{"formula": "BFeNb", "sg": "P-62m", "xc": "r²SCAN", "largest site-resolved magnetic moment [μB]": 1.82, "magnetization [T]": 0.13, "unsigned degree of spin polarisation at EF [%]": 28, "E(lowest non-FM order) − E(FM) [meV per magnetic atom]": -129}